Crystal & Symmetry & Case & Functional & Result \\
\hline
Cu2GeSe3 & Cc & [100]–[010] shear strain: +2.4% & GGA-PBEsol & E(ε) − E(0) 1.256 meV/atom; tangential stress 0.790 GPa \\
Sc2Ru4GaZn & P4/mmm & - & GGA-PBEsol & mean density of states in a window of roughly ±0.2 eV centred on E_F 1.098 states/eV per atom \\